First-principles data

| Formula | System | Functional | Remark | Result |
|---|---|---|---|---|
| reaction Ru(EtCp)(dmpd)* → Ru(cyclo[C(CHCH3)CHCHCHCH])(dmpd)* + H* on Ru(0001) | dmpd: 2,4-dimethylpentadienyl | harmonic transition-state theory on RPBE//rev-vdW-DF2 | an adsorbed state has a lower form, perhaps behind a barrier; the reactant is unbound in this method, so this means little | 200 °C forward rate constant, log10(k/s⁻¹) 7.6; 300 °C forward rate constant, log10(k/s⁻¹) 8.4; 400 °C forward rate constant, log10(k/s⁻¹) 9.1 |
| cyclo[CH2CH2CH2CH2CH2CH2CH2CH2]* → cyclo[CH2CH2CH2CH2CH2CH2CH2CH]* + H* on Ir(211) | - | harmonic transition-state theory on optB88-vdW//rev-vdW-DF2 | the same calculation in rev-vdW-DF2 missed its lab check on barriers | 200 °C forward rate constant, log10(k/s⁻¹) 9.6; 300 °C forward rate constant, log10(k/s⁻¹) 10.2; 400 °C forward rate constant, log10(k/s⁻¹) 10.6; log10 of the reverse rate constant in s⁻¹ at 300 °C, per site at unit coverages 4.7; log10 of the reactive sticking coefficient at 300 °C 0.0 |
| the reaction CH2CO* → CH2C* + O* on Mo(111) | - | harmonic transition-state theory on optB88-vdW//rev-vdW-DF2 | the same calculation in rev-vdW-DF2 missed its lab check on barriers | 200 °C forward rate constant, log10(k/s⁻¹) 8.3; 300 °C forward rate constant, log10(k/s⁻¹) 9.1; 400 °C forward rate constant, log10(k/s⁻¹) 9.7; log10 of the reverse rate constant in s⁻¹ at 300 °C, per site at unit coverages -0.3; log10 of the reactive sticking coefficient at 300 °C 0.0 |
| NH(a) → H(a) + N(a) on the Rh(111) surface with a preadsorbed NH layer of areal density 7.9 nm⁻² | 1.01 nm² cell | harmonic transition-state theory on RPBE//rev-vdW-DF2 | the layer rearranges into a higher form than its reference, and a lower one may exist | 200 °C forward rate constant, log10(k/s⁻¹) 2.3; 300 °C forward rate constant, log10(k/s⁻¹) 4.3; 400 °C forward rate constant, log10(k/s⁻¹) 5.7; log10 of the reverse rate constant in s⁻¹ at 300 °C, per site at unit coverages 6.3 |